AlB₂ in P6/mmm
functional: DFT-PBEsol
density of states within about 0.4 eV of the Fermi level: 0.110 states/eV per atom

TiSi₄TaC₆ in P3m1, Si-site Ge (site 1 of 4), 1 in 16
functional: DFT-HSE06
density of states within about 0.4 eV of the Fermi level: 0.137 states/eV per atom

Pd2Ni2AgIn5 in P3m1, neutral In vacancy (site 5 of 5), 30-atom cell
functional: DFT (LDA)
density of states within about 0.4 eV of the Fermi level: 0.513 states/eV per atom

Ti₂TaNi₂Al₅ in P4/mbm
functional: DFT-HSE06
density of states within about 0.4 eV of the Fermi level: 0.456 states/eV per atom

Y₂PdAu₃Ga₄ in P4̄m2, neutral missing Ga atom (site 3 of 3), 30-atom cell
functional: DFT-PBEsol
density of states within about 0.4 eV of the Fermi level: 0.471 states/eV per atom

Y₃Ir₂Ga₉ in C2/m, neutral Y-on-Ir antisite defect, 28-atom cell
functional: r2SCAN+D3(BJ)
density of states within about 0.4 eV of the Fermi level: 0.314 states/eV per atom

GdCd₃ in P6₃/mmc
functional: HISS
density of states within about 0.4 eV of the Fermi level: 0.423 states/eV per atom
spin polarisation near the Fermi level: -7.70 %
largest spin moment on one atom: 7.248 μB

SrPtNiGa₂ in P4/nmm, neutral missing Ni atom, 30-atom cell
functional: DFT-HSE06
density of states within about 0.4 eV of the Fermi level: 0.390 states/eV per atom